LiPd2Cu (Fm-3m), on the lattice of LiPd2Ge
functional: PET-OMAD-S (machine-learned potential)
lowest optical phonon at the zone centre (negative if imaginary): 130.8 cm⁻¹

TaW2Co2 (I4/mmm, no. 139)
functional: EAM (force field)
bulk modulus: 203 GPa

AlBN2 (Pmma, no. 51)
functional: rev-vdW-DF2
energy of formation: -0.9 eV/atom

Ga6P2AsSb3 (P3m1), +4.5% shear strain between [0001] and [11-20]
functional: PET-MAD-S 1.6 (machine-learned potential)
energy relative to the unstrained cell: 5.181 meV/atom
shear stress: 1.485 GPa